First-principles data

| Formula | Space group | Functional | Average Fr Bader charge [e] | Average Rb Bader charge [e] | Average I Bader charge [e] |
|---|---|---|---|---|---|
| FrRb3I4 | Cmmm | r²SCAN+rVV10 | 0.81 | 0.83 | -0.82 |